Computed values

ordered Ge₀.₂₅Si₀.₇₅ [P4̄m2, tetragonal], point defect F_Ge, an ordered alloy
functional: DD-RSH-CAM
minimum F–Si interatomic distance in charge state +1: 1.64 Å
off-centre displacement of the F atom at charge +1: 1.18 Å
minimum F–Si interatomic distance in charge state 0: 1.59 Å
off-centre displacement of the F atom at charge 0: 1.13 Å
minimum F–Si interatomic distance in charge state -1: 1.60 Å
off-centre displacement of the F atom at charge -1: 1.15 Å

sinoite (disilicon dinitride oxide), point defect F_N
functional: r²SCAN
minimum F–Si interatomic distance in charge state +2: 1.77 Å
off-centre displacement of the F atom at charge +2: 0.26 Å
minimum F–Si interatomic distance in charge state 0: 1.62 Å
off-centre displacement of the F atom at charge 0: 1.49 Å
minimum F–Si interatomic distance in charge state -1: 1.80 Å
off-centre displacement of the F atom at charge -1: 1.70 Å

alpha-quartz silica [P3₂21, trigonal], point defect Fᵢ
functional: r²SCAN
minimum F–Si interatomic distance in charge state 0: 1.68 Å
minimum F–Si interatomic distance in charge state -1: 1.73 Å

zinc blende Ge₀.₅Si₀.₅, point defect Fᵢ
functional: HSE
minimum F–Si interatomic distance in charge state +1: 1.70 Å
minimum F–Si interatomic distance in charge state -1: 1.89 Å

zircon-type hafnium silicate, point defect F_O
functional: DD-RSH-CAM
minimum F–Si interatomic distance in charge state +1: 1.66 Å
off-centre displacement of the F atom at charge +1: 0.16 Å
minimum F–Hf interatomic distance in charge state -1: 2.05 Å
off-centre displacement of the F atom at charge -1: 0.16 Å

β-molybdenum disilicide [P6₂22, hexagonal], point defect F_Si
functional: HSE
remark: this charge state isn't settled
minimum F–Si interatomic distance in charge state -3: 1.87 Å
off-centre displacement of the F atom at charge -3: 0.84 Å
minimum F–Si interatomic distance in charge state -5: 1.85 Å
off-centre displacement of the F atom at charge -5: 0.61 Å

FeSi-type RuSi [P213], interstitial F
functional: DD-RSH-CAM
remark: this charge state isn't settled
minimum F–Si interatomic distance in charge state -1: 1.67 Å

Si (silicon), point defect F_Si
functional: DD-RSH-CAM
minimum F–Si interatomic distance in charge state +1: 1.61 Å
off-centre displacement of the F atom at charge +1: 0.86 Å
minimum F–Si interatomic distance in charge state 0: 1.62 Å
off-centre displacement of the F atom at charge 0: 0.91 Å
minimum F–Si interatomic distance in charge state -1: 1.61 Å
off-centre displacement of the F atom at charge -1: 1.23 Å

zircon (ZrSiO₄), point defect F_O
functional: r²SCAN
minimum F–Si interatomic distance in charge state 0: 1.66 Å
off-centre displacement of the F atom at charge 0: 0.16 Å